DFT results

formula & space group & case & method & remark & calculated band gap [eV] & measured \\
\hline
Sb4Se3S3 & - & nanosheet & r2SCAN & - & 1.28 & - \\
trigonal K3NaSe2O6 & P-3, no. 147 & - & r²SCAN+D3(BJ) & - & 4.82 & - \\
tetragonal lithium lutetium chloride (Li2LuCl5) & I4/m, no. 87 & (100) face, 12.1 Å thin film & HSE06@PBE & - & 4.99 & - \\
hexagonal indium gallium selenide (InGaSe2) & P6_3mc, no. 186 & nanosheet, 3 monolayers & PBE+D3(BJ) & - & 0.77 & - \\
sellaite (MgF2) & - & - & LDA & - & 7.10 & optical gap = 11.8 eV (single crystal) \\
hexagonal vanadium selenide (VSe) & P6_3/mmc, no. 194 & (11-20) face, 5.5 Å thin film & HSE03 & not the ground state & 0.00 & - \\
monoclinic SiO2(010) surface & Cc, no. 9 & 4.4 Å thin film & PBEsol & - & 5.44 & bulk SiO2 (quartz, P3121): band gap = 9.0 eV (approximate) \\
cubic Cu-Zr-Pd compound Cu4ZrPd3 & Im-3m, no. 229 & - & PBEsol & - & 0.00 & - \\
6H-ZnS(10-10) surface & - & 11.1 Å thin film & PBE & - & 0.93 & bulk ZnS (6H, P63mc): band gap = 3.84 eV \\
Li3AgCl3Br & I4mm & (100) surface, 10.3 Å film & HSE03 & - & 3.94 & - \\
Na3As-type Li3P(10-10) surface & - & 3.6 Å thin film & HSE06 & - & 1.48 & - \\
monoclinic MgCdSeS & Cm, no. 8 & - & HSE06@PBE & - & 2.51 & - \\
trigonal lanthanum titanium aluminum oxide (La3Ti2AlO9) & P-3m1, no. 164 & - & PBE & - & 0.00 & - \\
VW2CN2 & Amm2 & (010) surface, 7.1 Å film & r²SCAN+rVV10 & - & 0.00 & - \\
Ca2NH & P-3m1 & (10-10) surface, 9.0 Å film & HSE06@PBE & - & 2.10 & - \\
rhombohedral In2TeSe & R3m, no. 160 & nanosheet, 3 monolayers & HSE06@PBE & - & 1.07 & - \\